Calculated properties

Q: What does r2SCAN+rVV10 give for a single Co adatom on one layer of pseudomorphic Ir on Ru(0001) (remark: not checked against measurements; the added element's arrangement is assumed)?
A: The ΔE_hop, easy direction is 0.180 eV.

Task: estimate the r2SCAN+rVV10 result for a lone Ru adatom on the Pb-alloyed Mo(110) surface, with Pb in 25% of top-layer sites (remark: not checked against measurements; the adatom is metastable, as it's lower once it enters or rearranges the surface; the added element's arrangement is assumed).
Answer: ΔE_hop, easy direction 1.313 eV and Ea for exchange with a surface atom 0.548 eV

Q: What does PBEsol give for a single Co adatom on Al(111) (remark: the same calculation in r2SCAN+rVV10 missed its lab check on barriers; functionals disagree on its spin)?
A: The ΔE_hop, easy direction is 0.208 eV and the Ea for exchange with a surface atom is 0.096 eV.

Q: What does PBEsol give for an isolated Ge atom on H–Si(111) with one H bonded to every outermost Si atom (remark: the same calculation in r2SCAN+rVV10 missed its lab check on barriers; it has partly or wholly broken a bond of the surface)?
A: The ΔE_hop, easy direction is 0.793 eV.

Task: estimate the r2SCAN+rVV10 result for a single Pt adatom on one layer of pseudomorphic Ag on Pt(111) (remark: not checked against measurements; the slab's magnetism may be an artefact; the added element's arrangement is assumed).
Answer: ΔE_hop, easy direction 0.084 eV

Q: What does PBEsol give for a H adatom on Cu(110) (remark: the same calculation in r2SCAN+rVV10 missed its lab check on barriers)?
A: The ΔE_hop, easy direction is 0.138 eV.

Q: What does RPBE give for a W adatom on a pseudomorphic monolayer of Nb on W(110) (remark: not checked against measurements; functionals disagree on its spin; the added element's arrangement is assumed)?
A: The ΔE_hop, easy direction is 0.433 eV.

Task: estimate the rev-vdW-DF2 result for a single Ni adatom on bare NiSi(010), in the setting Pnma, whose b is the shortest axis (remark: the same calculation in r2SCAN+rVV10 missed its lab check on barriers; the thin slab distorts; the surface is metastable, as it has a lower form).
Answer: ΔE_hop, easy direction 1.037 eV and second-lowest directional hopping barrier for surface diffusion 2.103 eV

Task: estimate the rev-vdW-DF2 result for an isolated Ti adatom on TiN(111) with O adsorbed at full coverage on the would-be N sites of the next layer (remark: the same calculation in r2SCAN+rVV10 missed its lab check on barriers; an idealized termination).
Answer: ΔE_hop, easy direction 1.376 eV

Q: What does PBEsol give for a Ru adatom on Pd(100) (remark: the same calculation in r2SCAN+rVV10 missed its lab check on barriers)?
A: The ΔE_hop, easy direction is 1.212 eV and the Ea for exchange with a surface atom is 0.489 eV.

Q: What does r2SCAN+rVV10 give for a lone hydrogen adatom on monolayer MoS2 (remark: this method missed its lab check on barriers; a lower route may have been missed)?
A: The ΔE_hop, easy direction is 0.400 eV.

Q: What does RPBE give for a single Rh adatom on two layers of pseudomorphic Ir on Rh(111) (remark: not checked against measurements; the added element's arrangement is assumed)?
A: The ΔE_hop, easy direction is 0.205 eV.

Task: estimate the RPBE result for a lone Ru adatom on the W-alloyed Ta(110) surface, with W in 25% of top-layer sites (remark: not checked against measurements; the added element's arrangement is assumed).
Answer: ΔE_hop, easy direction 0.971 eV

Q: What does RPBE give for a Mo adatom on Nb(110) (remark: the same calculation in r2SCAN+rVV10 missed its lab check on barriers)?
A: The ΔE_hop, easy direction is 0.400 eV.

Q: What does rev-vdW-DF2 give for Pt/graphene (single adatom) (remark: the same calculation in r2SCAN+rVV10 missed its lab check on barriers)?
A: The ΔE_hop, easy direction is 0.154 eV.

Q: What does rev-vdW-DF2 give for a single Ni adatom on bare NiAl(110) (remark: the same calculation in r2SCAN+rVV10 missed its lab check on barriers)?
A: The ΔE_hop, easy direction is 0.418 eV.

Q: What does RPBE give for an isolated ruthenium adatom on the (0001) surface of cobalt subjected to 1.5% tensile biaxial strain (remark: not checked against measurements)?
A: The ΔE_hop, easy direction is 0.119 eV.

Q: What does r2SCAN+rVV10 give for a single Mn adatom on Ni(111) (remark: this method missed its lab check on barriers)?
A: The ΔE_hop, easy direction is 0.075 eV.

Task: estimate the PBEsol result for Cu/Cu(2 ML)/Ir(111) (single adatom, pseudomorphic film) (remark: not checked against measurements; the added element's arrangement is assumed).
Answer: ΔE_hop, easy direction 0.046 eV and Ea for exchange with a surface atom 0.426 eV

Task: estimate the RPBE result for Ti adatom on Ti(0001), ε_biax = −1.5% (remark: not checked against measurements).
Answer: ΔE_hop, easy direction 0.100 eV

Task: estimate the r2SCAN+rVV10 result for a lone carbon adatom on monolayer WSe2 (remark: this method missed its lab check on barriers; the adatom is metastable, as it's lower once it enters or rearranges the surface; it may sink or react before it hops).
Answer: ΔE_hop, easy direction 2.750 eV

Task: estimate the RPBE result for a single N adatom on Fe(100) (remark: the same calculation in r2SCAN+rVV10 missed its lab check on barriers).
Answer: ΔE_hop, easy direction 1.075 eV